DFT results

Crystal, Space group, Theory, Remark, Result, experiment
Cu2Ta2Nb2O11, C2/c, r²SCAN+U, -, calculated minimum direct energy gap 1.92 eV, -
Mg2ZnF6, Pnnm, DFT (r2SCAN), -, calculated minimum direct energy gap 6.11 eV, -
dysprosium(III) sulfide, No. 167, hybrid DFT (HSE06), 4f levels left out, calculated minimum direct energy gap 3.67 eV, "Dy2S3 (Th3P4 type, I-43d): optical gap = 3.0 eV (approximate absorption edge, composition near Dy2S3)"
GeSe2, Fdd2, hybrid DFT (HSE06), -, calculated minimum direct energy gap 2.53 eV; calculated band-gap energy (incl. SOC) 2.43 eV, "GeSe2 (P21/c): band gap = 2.5 eV (crystalline); GeSe2 (amorphous): optical gap = 2.24 eV (298 K, approximate)"